First-principles data

## Al2InMgAsSe4 (space group P1)
HSE06 results
calculated band gap: 2.74 eV

## NbInHg2O6 (space group R-3)
HSE06 results
calculated band gap: 2.64 eV

## W8Sn8O33 (space group P1)
r2SCAN+U results
calculated band gap: 1.30 eV

## GaNbTi3Ge7 (space group Pmm2)
r2SCAN results
calculated band gap: 0.00 eV

## titania (space group I4/m)
HSE06 results
calculated band gap: 3.98 eV
observed: TiO2 (TiO2(B)): band gap 3.0 eV (n-type)

## BeAl2C2 (space group R3m)
HSE06 with spin-orbit coupling results
calculated band gap: 1.57 eV

## Sc2HfO5 (space group Cmc21)
HSE06 results
calculated band gap: 6.50 eV

## Ca3In4O9 (space group C2/m)
r2SCAN+rVV10 results
calculated band gap: 2.71 eV